Calculated properties

an O vacancy near the interface of SiO2 on Si0.5Ge0.5(001) at the in-plane lattice constant of Si (0.9 Å into the Si0.5Ge0.5 from interface 1, total charge 0, reaction: among the atoms of Si-Si + NH3, a step that breaks N-H and forms Si-H) was studied in r2SCAN+rVV10 (remark: one path at one site in one model; a more direct path may be much lower; not checked against measurements), where its ETS − EIS equals 0.43 eV and its reverse barrier equals 0.85 eV. Interstitial Cl in Al7BN8 [Cm] (an ordered alloy) was studied in HSE06 (remark: a lower state may be missing; a charge may not be stable; the carriers may be the host's own; this method missed its lab check), where its q_min (lowest stable charge state) equals -3 e. Within LDA, the 8-formula-unit SrTiO3 perovskite supercell with 4 Pb substituted for Sr (unstressed P42mc structure, one quasi-random configuration, a ≤ b ≤ c in pseudocubic notation) (remark: not checked against measurements; omits the quantum motion that keeps real SrTiO3 non-polar; includes local shifts around the defects) is found to have a polar displacement parallel to a averaged over titanium sites of 0.000 Å, a mean polar off-centring of titanium along the b axis of 0.000 Å and an average c-axis polar displacement of titanium atoms of 0.170 Å. Within ωB97M-V/SMD//B3LYP-D4 with no outer waters, [Te(C6H6O7)(OH)2(H2O)] dissolved in water (distorted octahedral, singlet, ligand bound by 1 alcohol O and 2 carboxyl O, protonated at carboxyl O ×2; ligand, in any protonation state: citrate) is found to have a highest occupied orbital eigenvalue εH of -10.252 eV, an E(LUMO) (may correspond to a diffuse state) of 0.515 eV, a Gibbs energy of solvation in a continuum solvent of -173.5 kJ/mol and a dipole magnitude of 14.64 D. CH3CH(CH)O* dissociation to CH3CHCH* and O* on C54-phase TiSi2(131) with mixed Si/Ti termination (indexed with a < b < c) was studied in r2SCAN+rVV10//rev-vdW-DF2 (remark: not checked against measurements), where its ΔE_rxn (species adsorbed separately) equals -1.52 eV. Within PBEsol on HSE06 geometries, Ru replacing Si (RuSi) in 4H-SiC (4H polytype, charge -1, spin 1/2, on the hexagonal site of Si, about Cs symmetry, nucleus: Si with 4 C at 1.86 to 1.90 Å, 3.09 Å from the atom with the most spin) is found to have a Voronoi atomic spin population ρ of 0.033 electrons. Within one-shot HSE06 on r2SCAN+rVV10 orbitals and geometries, a free-standing (111) film of 6 cation layers cut from polar orthorhombic (Pca21) ZrO2 (polar axis c, 1×2 cell, with 2 × (OH⁻ added on the positive face and H⁺ added on the negative face), doped with 2 Y for Zr and 1 O vacancy per 92 Å² cell, dopants in the middle layers) (remark: not checked against measurements; sensitive to the arrangement of H; the k-mesh can miss a band edge) is found to have an ionisation potential at the positive polar surface of 6.89 eV, an ionisation potential at the negatively polarised face of 6.98 eV, an electron affinity (positive polarization face) of 1.63 eV, an EA (negative polar face) of 1.72 eV and a computed band gap (counting any surface states) of 5.27 eV. Within r2SCAN, an O atom (bonded to 3 In and 1 Zn; 2.49 Å from the defect) at an O vacancy (charge +2; the missing O was bonded to 3 In; nearest metals In at 2.3 Å, In at 2.4 Å, In at 2.5 Å, Zn at 3.2 Å and In at 3.4 Å) in a-In–Ga–Zn–O with cation ratio In:Ga:Zn = 2:1:2 (remark: such values missed their lab check; a learned potential made the glass; includes a lasting rearrangement of the glass) is found to have a ¹⁷O quadrupolar coupling constant C_Q of 2.26 MHz and an EFG asymmetry parameter η of 0.30. Within PBEsol, Mo diffusion along the coincidence interface of Ru(0001) with Si-terminated 3C-SiC(111) (matched at 4:3 surface cells, rotated by 30°, SiC strained by 1.4% and 1.4%) (remark: the same calculation in r2SCAN missed its lab check; an idealized interface) is found to have an activation energy for diffusion along [2-1-10] (including any defect formation energy) of 4.57 eV, an activation energy for diffusion along [01-10] (including any defect formation energy) of 4.57 eV, an activation energy in the easiest direction minus the bulk value of -0.98 eV and an Ea,gb(min) − Ea,bulk + ΔE_seg of -1.45 eV. Within r2SCAN+rVV10, the reaction N-Si(NCO)3* + NH3 → N-Si(NCO)2(NH2)* + HNCO (co-reactant's ligand exchange; following N-H* + Si(NCO)4 → N-Si(NCO)3* + HNCO; the grafted Si is bonded to one NH of the surface) on β-Si3N4(0001) with 6.0 NH2 and 6.0 NH per nm² (1.50 nm² cell) (remark: not checked against measurements; other bonds change too) is found to have an energy of the separated products relative to the separated reactants of 0.41 eV. Within LC-ωPBE-D3(BJ)/SMD//B3LYP-D4, the aqueous cleavage of the Ge-Si bond of GeH(SiH3)(OH)-SiH3 (a cluster model of SiGe) by F⁻ with NH4⁺ (3 further explicit waters, etchant at 1 mol/L, its parts already together, direct path with no adduct) (remark: this method missed its lab check; no saddle was found, so a constrained structure stands in for it) is found to have a free energy of activation for step 1 (Ge-Si bond rupture with Ge-F bond formation) relative to the separate reactants at 25 °C of 151.1 kJ/mol. Within r2SCAN, an In atom (with a share of the trapped electrons; neighbours O at 2.07, 2.16, 2.26, 2.37 and 2.39 Å; nearest metal In at 2.94 Å; 6.71 Å from the defect) at an O vacancy holding one H (charge -1; as H on metal; the missing O was bonded to 3 In and 1 Zn; nearest metals In at 1.8 Å, In at 2.3 Å, Zn at 2.7 Å, In at 3.7 Å and In at 3.8 Å) in non-crystalline In-Zn oxide of metal composition In:Zn = 2:1 (remark: a learned potential made the glass; it may ionize in a larger cell; metals trap two of the electrons, and in HSE06 such forms are almost never as stable as charge +1) is found to have an excess s-electron population in the atomic sphere over that of the same atom in the absence of the defect of 0.05.